Simulation summary

formula & symmetry & method & result \\
\hline
monoclinic CoCr$_3$P$_4$O$_{16}$ & Pm, No. 6 & r2SCAN+U & zz component of the Co electric-field-gradient tensor in its principal axis system 11.9 ×10²¹ V/m²; (V$_{xx}$ − V$_{yy}$)/V$_{zz}$ at the Co site 0.12; magnitude of the Co quadrupole coupling constant 121 MHz; highest NQR transition frequency for Co 25.8 MHz \\
Y4SiN3 & P63/mmc & r²SCAN & zz component of the Si electric-field-gradient tensor in its principal axis system -9.56 ×10²¹ V/m²; (V$_{xx}$ − V$_{yy}$)/V$_{zz}$ at the Si site 0.00 \\
monoclinic MnNiZnTe$_3$ & P2$_1$/m, No. 11 & r2SCAN+rVV10 & zz component of the Zn electric-field-gradient tensor in its principal axis system -1.41 ×10²¹ V/m²; (V$_{xx}$ − V$_{yy}$)/V$_{zz}$ at the Zn site 0.49; magnitude of the Zn quadrupole coupling constant 4.17 MHz; highest NQR transition frequency for Zn 1.20 MHz; zz component of the Ni electric-field-gradient tensor in its principal axis system 1.34 ×10²¹ V/m²; (V$_{xx}$ − V$_{yy}$)/V$_{zz}$ at the Ni site 0.87 \\
Sc4PdGa3 & Pmm2 & r²SCAN & zz component of the Pd electric-field-gradient tensor in its principal axis system 7.12 ×10²¹ V/m²; (V$_{xx}$ − V$_{yy}$)/V$_{zz}$ at the Pd site 0.04; magnitude of the Pd quadrupole coupling constant 114 MHz; highest NQR transition frequency for Pd 34.1 MHz \\